Crystal, Space group, System, experiment, Theory, Result
Li2CdSi, "P63/mmc, #194", -, -, r2SCAN, crystal density 3.60 g/cm³; signed distance to the hull of all other phases (positive above) -10 meV/atom; cohesive energy per atom 2.47 eV atom⁻¹; DOS at the Fermi level 0.08 per eV per atom
CuGe3S8F48, "C2/m, #12", -, -, r2SCAN+rVV10, crystal density 2.93 g/cm³; signed distance to the hull of all other phases (positive above) 72 meV/atom; cohesive energy per atom 3.37 eV atom⁻¹
Cs16IF15, "Fm-3m, #225", -, -, HSEsol, crystal density 5.18 g/cm³; signed distance to the hull of all other phases (positive above) 127 meV/atom
LaZnGeO, "P4/nmm, #129", -, -, r2SCAN, crystal density 6.35 g/cm³; signed distance to the hull of all other phases (positive above) 35 meV/atom; cohesive energy per atom 4.78 eV atom⁻¹; DOS at the Fermi level 0.31 per eV per atom
Pt39Ag26F, R3, no spin, -, r2SCAN, crystal density 16.52 g/cm³; cohesive energy per atom 4.53 eV atom⁻¹; DOS at the Fermi level 0.723 per eV per atom
Y6GaSe4S, C2/m, -, -, r2SCAN+rVV10, crystal density 5.57 g/cm³; signed distance to the hull of all other phases (positive above) 9 meV/atom; cohesive energy per atom 5.50 eV atom⁻¹; DOS at the Fermi level 0.35 per eV per atom
AgInSeS, "I212121, #24", -, -, r2SCAN+rVV10, crystal density 5.37 g/cm³; signed distance to the hull of all other phases (positive above) 5 meV/atom; cohesive energy per atom 3.41 eV atom⁻¹
Ba2Ag2Te3, "R-3m, #166", -, -, r2SCAN+rVV10, crystal density 6.06 g/cm³; signed distance to the hull of all other phases (positive above) 30 meV/atom; cohesive energy per atom 3.84 eV atom⁻¹
Mn2Ru7, P-3m1, -, -, r2SCAN, crystal density 11.09 g/cm³; signed distance to the hull of all other phases (positive above) 224 meV/atom; cohesive energy per atom 5.44 eV atom⁻¹; DOS at the Fermi level 0.91 per eV per atom
double perovskite La2ZnIrO6, -, -, -, r2SCAN, crystal density 8.32 g/cm³; signed distance to the hull of all other phases (positive above) 12 meV/atom; cohesive energy per atom 5.81 eV atom⁻¹
C15 ZrCo2, -, -, density = 8.46 g/cm³, r2SCAN, crystal density 8.29 g/cm³; signed distance to the hull of all other phases (positive above) 34 meV/atom; cohesive energy per atom 5.26 eV atom⁻¹; DOS at the Fermi level 0.63 per eV per atom
Ni2NbBO6, "Pnma, #62", -, -, r2SCAN+U, crystal density 5.38 g/cm³; signed distance to the hull of all other phases (positive above) -14 meV/atom
CaSn4Te5, "R-3m, #166", -, -, optB86b-vdW, crystal density 5.93 g/cm³; signed distance to the hull of all other phases (positive above) 23 meV/atom
Gd2Mn2O7, Fd-3m, -, -, r2SCAN, crystal density 7.15 g/cm³; signed distance to the hull of all other phases (positive above) -40 meV/atom; cohesive energy per atom 6.00 eV atom⁻¹
Mg4Mo3O12, "Pnma, #62", -, -, r2SCAN+U, crystal density 4.12 g/cm³; signed distance to the hull of all other phases (positive above) 58 meV/atom
Er3CuAu2Al3, "P-62m, #189", -, -, r2SCAN, crystal density 9.78 g/cm³; signed distance to the hull of all other phases (positive above) -22 meV/atom; DOS at the Fermi level 0.50 per eV per atom
CuBiSbAs, "P4/mmm, #123", -, -, r2SCAN, crystal density 8.40 g/cm³; signed distance to the hull of all other phases (positive above) 225 meV/atom; cohesive energy per atom 2.69 eV atom⁻¹; DOS at the Fermi level 0.37 per eV per atom
CuZnAuSnSe4, "I-4, #82", -, -, r2SCAN+rVV10, crystal density 6.55 g/cm³; signed distance to the hull of all other phases (positive above) 81 meV/atom; cohesive energy per atom 3.34 eV atom⁻¹
Ta11RuSi24, "C2, #5", -, -, PBEsol, crystal density 9.01 g/cm³; signed distance to the hull of all other phases (positive above) 19 meV/atom; DOS at the Fermi level 0.25 per eV per atom
Th3Ni4Si4, "Immm, #71", -, -, r2SCAN, crystal density 8.90 g/cm³; signed distance to the hull of all other phases (positive above) -14 meV/atom; cohesive energy per atom 5.87 eV atom⁻¹; DOS at the Fermi level 0.60 per eV per atom
MoAlGe, "P3212, #153", -, -, r2SCAN, crystal density 7.26 g/cm³; signed distance to the hull of all other phases (positive above) -12 meV/atom; cohesive energy per atom 4.63 eV atom⁻¹; DOS at the Fermi level 0.65 per eV per atom
Na2TiTeO6, "R3, #146", -, -, r2SCAN, crystal density 4.26 g/cm³; signed distance to the hull of all other phases (positive above) -41 meV/atom; cohesive energy per atom 4.74 eV atom⁻¹
Ta3Ru5B2, "P4/mbm, #127", -, -, r2SCAN, crystal density 13.44 g/cm³; signed distance to the hull of all other phases (positive above) -57 meV/atom; cohesive energy per atom 7.36 eV atom⁻¹; DOS at the Fermi level 0.12 per eV per atom
CrNi14Ga, "P4/mmm, #123", -, -, r2SCAN, crystal density 9.05 g/cm³; signed distance to the hull of all other phases (positive above) 23 meV/atom; cohesive energy per atom 4.51 eV atom⁻¹; DOS at the Fermi level 0.94 per eV per atom